First-principles data

transition-state theory on r2SCAN+rVV10 predicts that MoCl5 adsorbed on a full inhibitor layer of imidazole (bound by imidazole → C3H3N2* + ½ H2; 5.9 per nm²) on bare Mo(110) surface (in-plane cell area 1.54 nm²) (remark: not checked against measurements; each molecule is taken to wait as the bound ion; the adsorbed precursor is ionized, so this holds only at about one per cell; with estimated vibrations) has an activation energy of non-dissociative desorption at 400 °C (Arrhenius) of 3.84 eV, a log10(ν_des / s⁻¹) for desorption of the intact molecule at 400 °C of 16.8, a log10 of the rate constant for non-dissociative desorption in s⁻¹ at 250 °C of -20.2, a log10 of the rate constant for non-dissociative desorption in s⁻¹ at 400 °C of -11.9 and a log10 of the rate constant for non-dissociative desorption in s⁻¹ at 550 °C of -6.7.
transition-state theory on r2SCAN+rVV10 predicts that Mo(CO)6 adsorbed on a full inhibitor layer of bis(dimethylamino)dimethylsilane (bound by SiMe2(NMe2)2 + H* → SiC4H12N* + C2H7N; 1.8 per nm²), less one molecule per cell, on amorphous Al2O3 with 7.2 OH per nm² (1.11 nm² cell) (remark: not checked against measurements; one patch of a glass that a learned potential made; the slab has a lower form; with estimated vibrations) has an activation energy of non-dissociative desorption at 250 °C (Arrhenius) of 0.68 eV, a log10(ν_des / s⁻¹) for desorption of the intact molecule at 250 °C of 16.4, a log10 of the rate constant for non-dissociative desorption in s⁻¹ at 150 °C of 8.4, a log10 of the rate constant for non-dissociative desorption in s⁻¹ at 250 °C of 9.9 and a log10 of the rate constant for non-dissociative desorption in s⁻¹ at 350 °C of 10.9.
transition-state theory on r2SCAN+rVV10 predicts that tricarbonyl(trimethylenemethane)ruthenium adsorbed on amorphous Si3N4 with F and NH surface densities of 4.3 and 4.3 nm⁻², respectively (in-plane cell area 1.16 nm²) (remark: not checked against measurements; one patch of a glass that a learned potential made; the slab has a lower form) has an activation energy of non-dissociative desorption at 250 °C (Arrhenius) of 0.56 eV, a log10(ν_des / s⁻¹) for desorption of the intact molecule at 250 °C of 17.1, a log10 of the rate constant for non-dissociative desorption in s⁻¹ at 150 °C of 10.4, a log10 of the rate constant for non-dissociative desorption in s⁻¹ at 250 °C of 11.7, a log10 of the rate constant for non-dissociative desorption in s⁻¹ at 350 °C of 12.5 and a log10 of the rate constant for non-dissociative desorption in s⁻¹ at 450 °C of 13.1.
transition-state theory on r2SCAN+rVV10 gives MoO2Br2 adsorbed on a full inhibitor layer of bis(dimethylamino)dimethylsilane (bound by SiMe2(NMe2)2 → SiC4H12N* + C2H6N*; 1.1 per nm²) on TiN(100) (clean surface) (in-plane cell area 1.78 nm²) (remark: not checked against measurements; with estimated vibrations) an activation energy of non-dissociative desorption at 400 °C (Arrhenius) of 4.02 eV, a log10(ν_des / s⁻¹) for desorption of the intact molecule at 400 °C of 19.1, a log10 of the rate constant for non-dissociative desorption in s⁻¹ at 250 °C of -19.7, a log10 of the rate constant for non-dissociative desorption in s⁻¹ at 400 °C of -11.1 and a log10 of the rate constant for non-dissociative desorption in s⁻¹ at 550 °C of -5.6.
transition-state theory on optB88-vdW//r2SCAN+rVV10 gives MoCl5 adsorbed on a full inhibitor layer of ethanethiol (bound by EtSH → C2H5S* + ½ H2; 6.1 per nm²) on bare W(110) surface (in-plane cell area 1.48 nm²) (remark: not checked against measurements; each molecule is taken to wait as the bound ion; the adsorbed precursor is ionized, so this holds only at about one per cell; with estimated vibrations) an activation energy of non-dissociative desorption at 400 °C (Arrhenius) of 1.42 eV, a log10 of the rate constant for non-dissociative desorption in s⁻¹ at 250 °C of 3.1, a log10 of the rate constant for non-dissociative desorption in s⁻¹ at 400 °C of 6.2 and a log10 of the rate constant for non-dissociative desorption in s⁻¹ at 550 °C of 8.1.
transition-state theory on r2SCAN+rVV10 predicts that tetrakis(dimethylamido)hafnium adsorbed on a full inhibitor layer of bis(dimethylamino)dimethylsilane (bound by SiMe2(NMe2)2 → SiC6H17N2* + ½ H2; 1.2 per nm²) on bare Pt(111) surface (in-plane cell area 1.67 nm²) (remark: not checked against measurements; with estimated vibrations) has an activation energy of non-dissociative desorption at 250 °C (Arrhenius) of 1.66 eV, a log10(ν_des / s⁻¹) for desorption of the intact molecule at 250 °C of 23.0, a log10 of the rate constant for non-dissociative desorption in s⁻¹ at 150 °C of 3.2, a log10 of the rate constant for non-dissociative desorption in s⁻¹ at 250 °C of 7.0 and a log10 of the rate constant for non-dissociative desorption in s⁻¹ at 350 °C of 9.5.
transition-state theory on ωB97M-V//r2SCAN+rVV10 predicts that MoO2Cl2 adsorbed on hydroxylated (0001) surface of wurtzite ZnO with 5.6 bridging OH groups per nm² (in-plane cell area 1.08 nm²) (remark: not checked against measurements; includes a rearrangement of the surface; the polar slab has an unscreened field) has an activation energy of non-dissociative desorption at 250 °C (Arrhenius) of 3.43 eV, a log10 of the rate constant for non-dissociative desorption in s⁻¹ at 150 °C of -22.6, a log10 of the rate constant for non-dissociative desorption in s⁻¹ at 250 °C of -14.8, a log10 of the rate constant for non-dissociative desorption in s⁻¹ at 350 °C of -9.5 and a log10 of the rate constant for non-dissociative desorption in s⁻¹ at 450 °C of -5.7.
transition-state theory on rev-vdW-DF2//r2SCAN+rVV10 predicts that bis(acetylacetonato)dicarbonylruthenium adsorbed on a full inhibitor layer of (dimethylamino)trimethylsilane (bound by SiMe3(NMe2) → SiC5H14N* + ½ H2; 1.9 per nm²) on bare Ru(0001) surface (in-plane cell area 1.57 nm²) (remark: not checked against measurements; the inhibitors move aside, over an unknown barrier; with estimated vibrations) has an activation energy of non-dissociative desorption at 250 °C (Arrhenius) of 0.94 eV, a log10 of the rate constant for non-dissociative desorption in s⁻¹ at 150 °C of 9.2, a log10 of the rate constant for non-dissociative desorption in s⁻¹ at 250 °C of 11.3 and a log10 of the rate constant for non-dissociative desorption in s⁻¹ at 350 °C of 12.8.